Relaxed structures from a DFT study of interstitial H near the interface of amorphous Al2O3 on bixbyite In2O3(001)

They can include metastable forms and reference structures, such as a clean host or a free molecule. Learned potentials proposed many of the starting structures, and made any amorphous part.

A periodic cell (Al44HIn48O138, charge -1), relaxed in r2SCAN:
231
Lattice="10.1571 0 0 0 10.1571 0 0 0 26.5713" pbc="T T T"
O 6.492 4.018 0.127
O 1.962 4.516 0.238
O 3.883 9.466 0.36
In 2.678 7.757 0.941
In 7.878 2.686 1.116
In 0.091 4.956 1.061
In 7.598 7.744 1.133
In 0.211 9.819 1.059
In 2.705 2.796 1.22
In 5.34 5.428 1.244
In 5.291 0.572 1.253
O 9.316 1.233 2.092
O 1.197 6.431 2.137
O 6.311 9.092 2.131
O 4.197 4.034 2.226
O 4.005 6.79 2.332
O 1.719 9.162 2.408
O 3.657 1.343 2.543
O 8.74 4.135 2.475
O 6.786 6.334 2.517
O 9.071 8.652 2.463
O 6.502 1.74 2.627
O 1.368 3.635 2.667
In 7.828 0.119 3.324
In 2.65 5.246 3.316
In 0.48 7.761 3.649
In 9.973 2.679 3.678
In 5.514 7.763 3.667
In 4.912 2.682 3.764
In 2.656 0.16 3.987
In 7.79 5.229 4.055
O 1.345 1.712 4.828
O 6.438 3.688 4.82
O 9.099 6.818 4.798
O 3.997 8.73 4.752
O 8.738 1.279 4.863
O 3.652 4.145 4.903
O 1.726 6.364 4.88
O 6.784 9.196 4.85
O 6.314 6.446 5.23
O 1.242 9.12 5.204
O 4.089 1.341 5.275
O 9.205 4.041 5.254
In 0.148 0.507 6.227
In 2.678 2.715 6.231
In 7.772 2.709 6.233
In 5.214 4.911 6.244
In 0.148 5.599 6.23
In 2.664 7.79 6.222
In 7.747 7.788 6.215
In 5.219 9.974 6.211
O 6.329 1.376 7.17
O 1.263 4.062 7.199
O 4.092 6.455 7.194
O 9.175 9.13 7.171
O 6.795 4.143 7.55
O 3.629 9.223 7.543
O 1.71 1.293 7.58
O 9.112 1.74 7.635
O 8.722 6.374 7.551
O 1.325 6.835 7.647
O 6.398 8.763 7.62
O 4.018 3.678 7.667
In 7.743 0.183 8.405
In 2.675 5.26 8.443
In 0.493 2.721 8.773
In 5.563 2.72 8.781
In 4.849 7.814 8.766
In 9.939 7.804 8.776
In 2.663 0.183 9.12
In 7.757 5.271 9.103
O 9.103 3.688 9.846
O 6.407 6.854 9.838
O 6.78 1.301 9.931
O 4.001 1.753 9.921
O 1.314 8.781 9.894
O 8.713 9.239 9.931
O 1.703 4.149 9.979
O 3.618 6.41 9.962
O 6.35 4.09 10.29
O 9.181 6.462 10.333
O 4.074 9.172 10.322
O 1.242 1.386 10.357
In 5.175 0.558 11.342
In 7.775 2.733 11.281
In 0.123 4.901 11.314
In 5.236 5.628 11.293
In 2.659 7.843 11.32
In 7.71 7.835 11.296
In 0.095 10.039 11.33
In 2.684 2.707 11.362
O 4.134 4.062 12.175
O 6.266 9.166 12.249
O 9.16 1.413 12.388
O 1.214 6.457 12.36
O 6.397 1.844 12.613
O 8.711 4.153 12.597
O 6.785 6.403 12.6
O 9.066 8.817 12.647
O 1.343 3.667 12.729
O 4.006 6.892 12.683
O 1.664 9.226 12.665
O 3.627 1.331 12.844
In 2.716 5.28 13.403
In 7.614 0.182 13.498
In 0.366 7.781 13.81
In 4.957 2.739 13.914
In 9.982 2.774 13.935
In 5.487 7.764 13.943
In 7.871 5.366 14.144
In 2.562 0.101 14.291
O 3.776 4.21 14.816
O 8.86 7.087 14.855
O 6.906 8.983 14.936
O 4.163 9.1 14.972
O 1.075 1.448 15.088
O 6.767 3.607 15.082
O 9.541 4.446 15.133
O 8.699 1.064 15.186
O 5.92 1.268 15.213
O 6.049 6.157 15.237
O 2.209 6.314 15.27
O 1.111 8.925 15.447
Al 7.381 2.074 15.924
Al 7.976 8.131 15.98
Al 4.847 0.166 16.069
Al 10.146 0.19 16.093
O 3.404 1.224 16.237
Al 6.035 4.758 16.249
Al 3.056 4.927 16.303
O 1.592 3.874 16.447
Al 1.945 2.104 16.731
H 8.733 2.889 16.711
Al 0.038 4.783 16.733
Al 1.685 7.306 16.678
O 9.136 9.094 16.947
O 4.631 4.118 17.115
O 0.104 6.543 17.18
O 7.464 4.908 17.361
O 7.071 7.598 17.382
O 0.679 1.064 17.535
O 5.485 9.812 17.614
O 6.933 2.017 17.651
O 2.826 6.101 17.679
O 1.48 8.508 18.031
Al 8.022 3.398 18.236
O 9.803 4.071 18.41
Al 7.618 6.303 18.408
Al 9.874 8.131 18.354
O 2.477 2.782 18.484
Al 4.211 3.178 18.548
Al 5.831 8.239 18.589
Al 6.4 0.741 18.763
O 4.132 7.94 19.046
Al 0.766 0.692 19.272
O 4.956 1.774 19.442
Al 1.113 3.604 19.364
Al 3.362 6.193 19.423
O 6.221 6.55 19.403
Al 2.592 8.692 19.378
O 8.914 6.956 19.459
O 6.771 9.345 19.635
O 9.744 9.524 19.611
O 6.988 3.845 19.669
O 4.327 4.543 19.655
O 2.452 0.244 19.801
O 7.706 1.362 20.063
O 0.313 2.184 20.159
O 1.954 4.835 20.338
O 2.072 7.301 20.314
Al 5.989 5.221 20.54
Al 8.227 9.804 20.651
Al 3.918 1.009 20.802
Al 6.513 2.525 20.89
O 4.256 6.221 21.241
Al 8.576 6.756 21.245
Al 3.69 4.251 21.432
Al 9.267 2.243 21.537
O 3.104 2.472 21.553
O 7.324 5.636 21.721
Al 1.674 6.16 21.664
O 5.54 1.2 21.753
O 5.468 3.913 21.774
O 7.913 8.342 21.809
O 3.744 9.474 21.795
O 9.186 0.513 22.018
O 10.061 6.094 22.008
O 7.768 2.918 22.103
Al 3.998 7.698 22.194
O 0.159 3.363 22.506
Al 1.836 2.834 22.831
O 2.523 4.661 22.784
O 2.407 7.348 22.88
O 1.504 0.948 22.964
Al 6.94 4.217 23.059
Al 2.945 10.128 23.221
Al 6.955 8.273 23.339
Al 0.01 0.061 23.397
Al 9.955 4.929 23.396
Al 5.743 1.169 23.483
O 5.23 7.718 23.491
O 0.117 8.557 23.962
O 6.91 9.998 23.99
O 4.125 0.893 24.143
O 6.176 2.71 24.173
O 8.434 4.645 24.168
O 6.126 5.367 24.164
O 7.954 7.35 24.439
Al 1.76 7.694 24.549
O 1.666 3.113 24.614
O 0.842 5.863 24.568
O 2.497 9.34 24.683
O 9.5 1.032 24.792
Al 4.839 6.349 24.881
Al 2.337 4.843 25.1
O 4.123 4.579 25.327
Al 7.494 5.767 25.256
Al 7.932 0.334 25.378
O 3.146 6.807 25.446
Al 9.455 7.744 25.39
Al 0.472 2.228 25.579
Al 5.284 3.264 25.574
Al 3.24 0.464 25.76
O 6.027 6.725 26.284
O 0.878 8.054 26.333
O 8.616 9.125 26.307
O 4.233 2.004 26.439
O 1.6 1.157 26.542
O 6.958 1.155 26.529
O 8.793 6.319 26.545
O 9.597 3.209 26.561

A periodic cell (Al44HIn48O138, charge +1), relaxed in r2SCAN:
231
Lattice="10.1571 0 0 0 10.1571 0 0 0 26.5713" pbc="T T T"
O 6.493 4.056 0.128
O 1.967 4.514 0.328
O 3.879 9.478 0.346
In 2.669 7.792 0.96
In 7.886 2.711 1.114
In 0.078 4.969 1.117
In 0.211 9.852 1.065
In 7.606 7.77 1.158
In 5.289 0.585 1.254
In 2.703 2.773 1.269
In 5.354 5.445 1.286
O 9.316 1.262 2.082
O 1.197 6.456 2.142
O 6.305 9.11 2.132
O 4.201 4.039 2.235
O 4.002 6.804 2.334
O 1.715 9.19 2.407
O 8.731 4.146 2.484
O 6.797 6.356 2.534
O 9.074 8.681 2.472
O 3.665 1.337 2.554
O 6.505 1.757 2.625
O 1.363 3.644 2.699
In 7.821 0.139 3.322
In 2.654 5.258 3.317
In 9.967 2.683 3.689
In 0.475 7.777 3.653
In 5.511 7.778 3.67
In 4.919 2.686 3.77
In 2.656 0.162 3.997
In 7.785 5.237 4.068
O 1.342 1.709 4.824
O 6.438 3.697 4.826
O 9.1 6.82 4.797
O 3.993 8.733 4.754
O 6.782 9.206 4.847
O 8.735 1.283 4.863
O 3.652 4.153 4.904
O 1.724 6.366 4.879
O 6.306 6.455 5.235
O 1.243 9.117 5.206
O 4.089 1.348 5.275
O 9.201 4.043 5.261
In 0.146 0.504 6.213
In 2.675 2.719 6.214
In 7.768 2.711 6.226
In 5.208 4.917 6.236
In 0.151 5.596 6.217
In 2.662 7.785 6.213
In 7.745 7.793 6.197
In 5.219 9.978 6.197
O 6.324 1.38 7.159
O 1.26 4.06 7.202
O 4.089 6.453 7.203
O 9.174 9.129 7.159
O 8.716 6.372 7.543
O 3.634 9.217 7.531
O 1.709 1.292 7.56
O 9.105 1.736 7.63
O 6.785 4.144 7.553
O 1.329 6.82 7.645
O 6.399 8.76 7.613
O 4.008 3.682 7.666
In 7.738 0.179 8.37
In 2.674 5.253 8.431
In 0.488 2.716 8.739
In 4.853 7.81 8.739
In 9.929 7.787 8.74
In 5.558 2.728 8.755
In 2.673 0.179 9.079
In 7.748 5.277 9.082
O 9.105 3.7 9.823
O 6.396 6.855 9.847
O 1.315 8.761 9.849
O 6.781 1.302 9.903
O 4.007 1.753 9.903
O 8.687 9.216 9.904
O 1.696 4.148 9.99
O 3.632 6.385 9.974
O 1.256 1.374 10.311
O 6.341 4.103 10.297
O 9.174 6.464 10.337
O 4.075 9.161 10.306
In 7.775 2.747 11.221
In 0.084 10.01 11.216
In 5.202 0.551 11.274
In 2.657 2.693 11.312
In 0.119 4.889 11.28
In 5.247 5.653 11.302
In 2.667 7.807 11.261
In 7.691 7.827 11.268
O 4.095 4.08 12.143
O 9.185 1.396 12.225
O 1.236 6.401 12.338
O 6.263 9.18 12.257
O 6.409 1.857 12.569
O 8.726 4.171 12.598
O 6.785 6.421 12.647
O 9.057 8.797 12.615
O 1.621 9.177 12.571
O 4.006 6.954 12.743
O 3.631 1.325 12.786
O 1.36 3.592 12.798
In 7.69 0.213 13.406
In 2.742 5.261 13.406
In 0.312 7.718 13.705
In 9.902 2.737 13.848
In 4.954 2.802 13.759
In 5.517 7.852 13.972
In 2.614 10.135 14.078
In 7.894 5.383 14.16
O 4.009 4.328 14.815
O 8.583 1.469 14.893
O 7.012 9.05 14.897
O 6.727 3.717 15.03
O 8.958 7.016 14.989
O 4.141 9.255 15.145
O 5.727 1.381 15.187
O 9.455 4.271 15.231
O 2.157 6.074 15.284
O 1.268 8.56 15.33
O 1.438 1.059 15.427
O 6.133 6.334 15.353
Al 7.214 2.132 15.715
Al 8.028 8.166 15.963
Al 4.759 0.374 16.219
Al 5.974 4.827 16.199
Al 3.155 4.866 16.297
O 1.722 3.756 16.422
Al 0.777 9.84 16.544
Al 0.187 4.64 16.645
Al 1.857 7.257 16.577
O 9.236 9.258 16.793
Al 1.98 2.047 16.948
O 3.698 1.594 16.997
O 4.679 4.155 17.187
O 7.446 4.923 17.343
O 0.449 6.276 17.387
O 7.25 2.095 17.503
O 7.232 7.749 17.484
O 3.134 6.214 17.585
O 5.705 9.957 17.555
O 1.782 8.715 17.658
O 0.748 1.021 17.761
H 9.092 9.325 17.762
O 9.694 3.792 18.162
Al 7.925 3.5 18.349
Al 4.099 2.979 18.409
Al 7.564 6.319 18.39
Al 5.897 8.45 18.526
Al 6.555 0.867 18.744
O 2.34 2.863 18.661
O 4.194 8.14 19.012
Al 4.09 6.28 19.138
Al 0.449 6.476 19.146
O 5.998 6.438 19.198
Al 2.561 8.733 19.224
Al 0.88 3.51 19.344
Al 0.72 0.661 19.489
O 5.047 1.796 19.458
O 8.861 6.584 19.597
O 6.923 3.927 19.723
O 4.152 4.461 19.655
O 6.782 9.437 19.673
O 9.682 9.576 19.702
O 2.457 0.219 19.852
O 7.722 1.478 20.041
O 1.089 5.08 20.036
O 1.681 7.414 20.081
O 0.251 2.183 20.306
Al 5.973 5.257 20.633
Al 8.24 9.83 20.701
Al 3.985 0.924 20.803
Al 6.481 2.541 20.912
O 4.324 6.401 21.055
Al 3.744 4.036 21.356
Al 8.532 6.756 21.405
O 3.129 2.354 21.582
Al 1.619 6.164 21.583
Al 9.212 2.264 21.655
O 5.576 1.2 21.779
O 5.439 3.935 21.804
O 7.234 5.694 21.791
O 7.859 8.354 21.833
O 3.778 9.483 21.823
O 9.085 0.546 22.117
O 7.719 2.981 22.118
O 10.032 6.163 22.125
Al 4.037 7.725 22.202
O 2.406 4.643 22.305
O 0.099 3.372 22.601
Al 1.79 2.835 22.788
O 2.411 7.319 22.772
O 1.461 0.968 22.966
Al 2.934 0.026 23.206
Al 6.929 4.215 23.155
Al 10.144 0.07 23.437
Al 6.934 8.303 23.394
Al 5.736 1.183 23.519
Al 9.964 4.945 23.47
O 5.221 7.715 23.523
O 0.117 8.557 23.959
O 6.891 10.018 24.035
O 4.103 0.941 24.145
O 6.165 2.737 24.19
O 8.428 4.676 24.212
O 6.124 5.388 24.206
O 7.954 7.372 24.461
Al 1.764 7.694 24.505
O 1.711 3.208 24.57
O 0.923 5.856 24.561
O 2.519 9.33 24.635
O 9.507 1.066 24.819
Al 4.84 6.369 24.915
O 4.106 4.589 25.29
Al 2.345 4.902 25.257
Al 7.485 5.795 25.31
Al 7.935 0.373 25.405
O 3.135 6.808 25.444
Al 9.452 7.789 25.42
Al 0.504 2.288 25.559
Al 5.27 3.281 25.603
Al 3.236 0.474 25.752
O 6.021 6.748 26.311
O 0.887 8.086 26.325
O 8.615 9.162 26.323
O 1.616 1.192 26.506
O 6.946 1.202 26.529
O 4.231 2.022 26.453
O 9.618 3.254 26.549
O 8.804 6.352 26.564

A periodic cell (Al44HIn48O138, net moment 1 μB), relaxed in r2SCAN:
231
Lattice="10.1571 0 0 0 10.1571 0 0 0 26.5713" pbc="T T T"
O 6.583 4.044 0.096
O 1.95 4.535 0.195
O 3.867 9.409 0.321
In 2.635 7.727 0.938
In 0.092 4.94 1.044
In 7.877 2.676 1.141
In 7.591 7.716 1.147
In 0.198 9.799 1.079
In 2.711 2.808 1.185
In 5.302 5.398 1.19
In 5.259 0.533 1.256
O 9.301 1.219 2.087
O 1.181 6.42 2.125
O 6.301 9.073 2.121
O 4.203 4.004 2.215
O 3.985 6.763 2.292
O 1.711 9.136 2.401
O 3.641 1.325 2.52
O 8.752 4.128 2.473
O 6.756 6.298 2.496
O 9.062 8.632 2.458
O 6.491 1.718 2.613
O 1.369 3.623 2.635
In 7.816 0.104 3.322
In 2.648 5.228 3.301
In 0.473 7.741 3.648
In 5.499 7.73 3.647
In 9.98 2.67 3.668
In 4.907 2.661 3.752
In 2.653 0.144 3.972
In 7.781 5.212 4.04
O 3.994 8.711 4.732
O 1.346 1.7 4.814
O 6.435 3.667 4.815
O 9.095 6.796 4.788
O 6.778 9.175 4.838
O 8.738 1.261 4.855
O 3.649 4.131 4.892
O 1.725 6.341 4.869
O 9.206 4.021 5.247
O 6.311 6.428 5.219
O 1.243 9.102 5.194
O 4.089 1.324 5.261
In 0.15 0.491 6.205
In 2.681 2.7 6.212
In 7.772 2.689 6.213
In 5.214 4.894 6.224
In 0.153 5.575 6.211
In 2.669 7.771 6.198
In 7.748 7.771 6.192
In 5.226 9.96 6.186
O 6.328 1.359 7.173
O 1.267 4.048 7.209
O 4.099 6.437 7.19
O 9.18 9.116 7.161
O 8.733 6.36 7.541
O 3.642 9.203 7.528
O 1.712 1.281 7.566
O 9.11 1.728 7.632
O 6.795 4.123 7.553
O 1.344 6.814 7.639
O 6.412 8.747 7.612
O 4.017 3.661 7.667
In 7.75 0.167 8.379
In 2.686 5.245 8.426
In 0.492 2.706 8.743
In 4.865 7.793 8.726
In 9.958 7.792 8.731
In 5.575 2.712 8.758
In 2.685 0.173 9.078
In 7.772 5.25 9.071
O 6.422 6.83 9.826
O 6.806 1.292 9.939
O 4.021 1.752 9.934
O 9.124 3.684 9.865
O 1.336 8.764 9.881
O 8.724 9.226 9.923
O 1.715 4.145 10.005
O 3.645 6.381 9.97
O 1.262 1.381 10.337
O 6.365 4.075 10.32
O 9.207 6.452 10.32
O 4.093 9.159 10.306
In 7.74 7.792 11.238
In 5.207 0.537 11.279
In 2.669 2.7 11.325
In 7.8 2.737 11.261
In 0.153 4.91 11.287
In 5.265 5.64 11.275
In 2.69 7.826 11.28
In 0.127 10.011 11.257
O 4.125 4.078 12.195
O 6.288 9.138 12.21
O 9.224 1.399 12.352
O 1.258 6.431 12.355
O 6.429 1.812 12.624
O 8.79 4.154 12.648
O 6.826 6.394 12.619
O 9.098 8.777 12.621
O 4.039 6.918 12.705
O 1.66 9.202 12.661
O 1.435 3.646 12.844
O 3.596 1.351 12.854
In 7.705 0.153 13.323
In 2.778 5.312 13.419
In 4.931 2.809 13.751
In 0.391 7.752 13.757
In 10.008 2.785 13.897
In 5.561 7.826 13.9
In 2.552 0.089 14.227
In 7.919 5.368 14.171
O 4.118 4.484 14.897
O 8.969 7.029 14.924
O 4.199 9.124 14.949
O 7.043 9.113 14.89
O 8.438 1.481 14.991
O 6.684 3.7 14.987
O 0.849 1.105 15.261
O 5.59 1.446 15.28
O 2.05 6.05 15.3
O 6.194 6.328 15.297
O 9.392 4.2 15.363
H 9.212 1.124 15.464
O 1.395 8.614 15.454
Al 7.051 2.184 15.806
Al 8.014 8.142 15.93
Al 4.705 0.199 16.094
Al 5.804 4.814 16.069
Al 3.084 4.862 16.327
O 3.17 1.025 16.404
O 1.648 3.771 16.432
Al 1.778 7.207 16.644
Al 0.643 9.839 16.551
Al 0.121 4.758 16.75
Al 1.863 2.065 16.936
O 9.261 9 16.917
O 4.611 4.028 17.184
O 7.378 4.884 17.311
O 0.25 6.465 17.334
O 7.089 7.711 17.371
O 7.301 2.104 17.543
O 5.627 9.996 17.518
O 3.063 6.2 17.588
O 0.651 1.03 17.752
O 1.437 8.632 17.901
Al 7.398 6.3 18.327
Al 7.969 3.545 18.372
O 9.774 3.944 18.358
Al 9.83 8.003 18.397
Al 5.851 8.441 18.469
O 2.403 2.833 18.596
Al 6.512 0.871 18.715
Al 4.138 3.223 18.656
O 4.149 8.231 18.902
O 5.888 6.5 19.185
Al 3.802 6.424 19.297
Al 2.558 8.775 19.282
O 4.976 1.805 19.399
O 8.717 6.898 19.414
Al 0.68 0.686 19.485
Al 1.051 3.597 19.522
O 6.787 9.422 19.585
O 6.878 3.924 19.689
O 4.182 4.595 19.738
O 9.722 9.428 19.686
O 2.395 0.261 19.85
O 7.678 1.437 20.03
O 2.096 7.263 20.034
O 0.238 2.2 20.284
O 1.791 4.736 20.649
Al 5.872 5.288 20.594
Al 8.172 9.853 20.688
Al 3.943 1.001 20.817
Al 6.496 2.572 20.919
O 4.354 6.408 21.164
Al 8.466 6.817 21.237
Al 1.524 6.343 21.431
O 3.08 2.426 21.542
Al 3.605 4.209 21.517
Al 9.304 2.3 21.723
O 7.218 5.72 21.675
O 5.557 1.221 21.75
O 5.422 3.936 21.779
O 7.821 8.396 21.801
O 3.744 9.493 21.788
O 9.971 6.175 21.937
O 9.134 0.545 22.045
O 7.772 3.004 22.086
Al 3.997 7.739 22.246
O 0.215 3.409 22.625
O 2.331 7.327 22.717
O 1.454 0.934 22.936
Al 1.9 2.808 22.956
Al 6.883 4.231 23.093
O 2.811 4.465 23.089
Al 2.907 10.144 23.198
Al 10.136 0.041 23.421
Al 9.924 5 23.38
Al 6.914 8.298 23.379
Al 5.704 1.178 23.502
O 5.198 7.761 23.538
O 0.086 8.531 23.925
O 6.88 10.022 24
O 4.073 0.912 24.119
O 8.394 4.689 24.122
O 6.085 5.4 24.144
O 6.143 2.734 24.156
O 7.935 7.356 24.425
O 0.866 5.847 24.485
Al 1.724 7.633 24.484
O 2.493 9.283 24.616
O 1.713 2.995 24.716
O 9.472 1.024 24.787
Al 4.84 6.36 24.92
Al 2.424 4.798 25.044
Al 7.463 5.765 25.276
O 3.126 6.749 25.306
Al 7.906 0.34 25.401
Al 9.43 7.751 25.396
Al 0.458 2.183 25.624
Al 5.332 3.221 25.644
O 4.215 4.595 25.576
Al 3.204 0.42 25.753
O 6.039 6.747 26.279
O 0.877 8.023 26.284
O 8.599 9.129 26.308
O 4.229 1.957 26.431
O 6.908 1.193 26.502
O 8.791 6.319 26.521
O 1.575 1.078 26.554
O 9.579 3.192 26.555

A periodic cell (Al44HIn48O138, charge -1), relaxed in r2SCAN:
231
Lattice="10.1571 0 0 0 10.1571 0 0 0 26.5713" pbc="T T T"
O 6.501 4.035 0.091
O 1.929 4.49 0.2
O 3.866 9.44 0.324
In 2.652 7.741 0.931
In 7.862 2.684 1.115
In 0.08 4.945 1.057
In 7.594 7.739 1.142
In 0.199 9.811 1.057
In 5.265 0.55 1.249
In 2.695 2.791 1.209
In 5.337 5.423 1.248
O 9.305 1.232 2.068
O 1.192 6.428 2.112
O 6.302 9.087 2.118
O 4.194 4.017 2.201
O 3.997 6.782 2.309
O 9.069 8.648 2.447
O 1.716 9.155 2.385
O 3.649 1.336 2.521
O 8.736 4.13 2.458
O 6.785 6.325 2.507
O 6.494 1.734 2.605
O 1.363 3.639 2.645
In 7.825 0.12 3.315
In 2.653 5.243 3.305
In 0.484 7.759 3.638
In 9.979 2.673 3.665
In 5.511 7.754 3.661
In 4.918 2.679 3.751
In 2.66 0.156 3.973
In 7.801 5.227 4.047
O 4.003 8.735 4.734
O 1.358 1.715 4.814
O 6.451 3.684 4.808
O 9.111 6.813 4.783
O 6.792 9.194 4.835
O 8.75 1.271 4.851
O 3.663 4.148 4.886
O 1.735 6.362 4.864
O 9.226 4.036 5.237
O 6.329 6.446 5.219
O 1.25 9.117 5.188
O 4.102 1.343 5.257
In 0.168 0.508 6.21
In 2.697 2.716 6.213
In 7.793 2.707 6.212
In 5.232 4.912 6.223
In 0.172 5.589 6.211
In 2.682 7.792 6.199
In 7.769 7.789 6.194
In 5.241 9.984 6.19
O 6.35 1.379 7.169
O 1.283 4.06 7.212
O 4.116 6.457 7.182
O 9.202 9.133 7.168
O 6.822 4.143 7.548
O 8.76 6.378 7.539
O 3.657 9.226 7.527
O 1.732 1.295 7.577
O 9.134 1.752 7.633
O 1.365 6.831 7.64
O 6.435 8.772 7.607
O 4.042 3.678 7.659
In 7.778 0.185 8.38
In 2.707 5.259 8.418
In 4.886 7.816 8.718
In 9.985 7.811 8.736
In 0.526 2.711 8.761
In 5.603 2.727 8.753
In 2.706 0.193 9.091
In 7.805 5.262 9.068
O 6.445 6.843 9.801
O 6.837 1.303 9.935
O 4.047 1.774 9.929
O 9.168 3.697 9.891
O 1.356 8.788 9.889
O 8.759 9.259 9.941
O 1.769 4.146 10.009
O 3.658 6.4 9.963
O 6.413 4.079 10.32
O 9.229 6.464 10.326
O 4.121 9.178 10.305
O 1.282 1.399 10.392
In 5.261 5.632 11.223
In 7.76 7.822 11.214
In 5.229 0.565 11.28
In 7.851 2.727 11.255
In 0.218 4.938 11.279
In 2.708 7.851 11.278
In 0.163 10.006 11.306
In 2.738 2.719 11.352
O 4.203 4.08 12.248
O 6.306 9.155 12.211
O 1.298 6.452 12.349
O 9.244 1.382 12.48
O 6.488 1.829 12.602
O 6.787 6.419 12.553
O 8.905 4.122 12.697
O 4.063 6.952 12.69
O 9.117 8.753 12.656
O 1.701 9.203 12.693
O 3.683 1.362 12.878
O 1.508 3.702 12.853
In 7.697 0.144 13.348
In 2.838 5.354 13.422
In 5.022 2.789 13.833
In 0.425 7.723 13.804
In 0.011 2.728 13.891
In 5.546 7.861 13.867
In 7.832 5.342 13.984
In 2.611 0.085 14.261
O 6.714 3.776 14.946
O 4.181 4.606 14.926
O 9.006 6.784 14.885
O 7.116 8.988 14.882
O 4.31 9.23 14.95
O 1.02 1.285 15.128
O 6.061 1.441 15.234
O 2.112 6.222 15.264
O 6.34 6.409 15.319
O 8.621 0.829 15.493
O 1.209 8.788 15.506
H 7.944 0.129 15.687
O 9.149 3.513 15.651
Al 7.554 2.374 15.8
Al 7.877 7.792 15.897
Al 4.913 0.364 16.004
Al 5.826 4.86 16.07
O 3.423 1.323 16.185
Al 0.075 10.111 16.187
O 1.599 3.827 16.323
Al 3.062 4.942 16.325
Al 1.904 2.044 16.743
Al 1.652 7.224 16.702
Al 10.138 4.59 16.762
O 9.129 8.818 16.869
O 4.629 4.084 17.18
O 0.146 6.316 17.226
O 7.386 4.904 17.347
O 6.978 7.66 17.429
O 5.637 10.047 17.508
O 0.677 0.95 17.568
O 7.332 2.148 17.568
O 3.002 6.19 17.626
O 1.35 8.397 18.082
Al 7.94 3.556 18.435
O 9.729 3.876 18.392
Al 7.338 6.287 18.42
Al 9.758 7.991 18.367
O 2.39 2.772 18.459
Al 5.797 8.501 18.463
Al 4.118 3.205 18.591
Al 6.529 0.913 18.701
O 4.129 8.21 18.916
Al 0.685 0.604 19.316
Al 3.803 6.381 19.326
O 5.842 6.455 19.271
O 4.975 1.818 19.4
Al 1.038 3.498 19.438
O 8.704 6.869 19.439
Al 2.514 8.652 19.369
O 9.642 9.44 19.615
O 6.744 9.458 19.594
O 6.858 3.932 19.739
O 4.16 4.544 19.722
O 2.38 0.198 19.801
O 7.689 1.458 20.059
O 0.248 2.085 20.198
O 2.244 7.159 20.237
O 1.748 4.647 20.503
Al 5.866 5.277 20.674
Al 8.157 9.814 20.677
Al 3.91 0.952 20.788
Al 6.431 2.555 20.933
O 4.387 6.321 21.25
Al 8.516 6.76 21.271
Al 3.576 4.154 21.429
O 3.057 2.389 21.537
Al 9.209 2.23 21.578
Al 1.643 6.112 21.599
O 5.518 1.183 21.741
O 7.253 5.669 21.723
O 5.375 3.899 21.807
O 7.817 8.345 21.789
O 3.709 9.472 21.786
O 9.1 0.499 22.031
O 10.016 6.11 21.977
O 7.714 2.943 22.105
Al 3.967 7.709 22.238
O 0.105 3.35 22.525
Al 1.782 2.802 22.837
O 2.547 4.621 22.828
O 2.346 7.322 22.82
O 1.432 0.925 22.93
Al 6.886 4.191 23.117
Al 2.888 10.138 23.201
Al 10.111 0.042 23.405
Al 9.908 4.936 23.388
Al 6.899 8.271 23.365
Al 5.695 1.157 23.49
O 5.178 7.748 23.541
O 0.07 8.536 23.932
O 6.872 10.002 23.988
O 4.067 0.903 24.115
O 6.086 5.384 24.15
O 6.133 2.706 24.165
O 8.386 4.647 24.158
O 7.923 7.339 24.422
O 0.817 5.838 24.529
Al 1.717 7.666 24.521
O 1.646 3.072 24.604
O 2.466 9.316 24.643
O 9.461 1.029 24.78
Al 4.804 6.338 24.901
Al 2.328 4.82 25.069
Al 7.448 5.761 25.276
Al 7.898 0.334 25.384
O 4.113 4.563 25.351
O 3.103 6.776 25.397
Al 9.418 7.74 25.386
Al 0.447 2.216 25.583
Al 5.263 3.244 25.598
Al 3.204 0.443 25.748
O 6.002 6.723 26.276
O 0.854 8.037 26.295
O 8.585 9.123 26.291
O 4.21 1.979 26.422
O 1.576 1.131 26.519
O 6.914 1.175 26.504
O 9.566 3.209 26.535
O 8.769 6.317 26.528
